Calculations on the etch step (*Ge)(*GeH)Ge(OH)2 + HF(g) → (*Ge)GeF(OH)2 + *GeH2 (HF breaking the Ge-Ge chain bond; once the site has reacted with 1 H2O) on (110) surface of germanium with every outermost atom terminated by a single hydrogen atom (1.36 nm² cell) with HSE06-D3(BJ)//r²SCAN+rVV10 (remark: not checked against measurements) yield a pre-reaction adsorption energy (negative = favorable) of -0.58 eV, a product energy minus the sum of the isolated reactant energies of 0.39 eV and a ΔE_rxn (separated reactants → product, best site found) of 0.09 eV.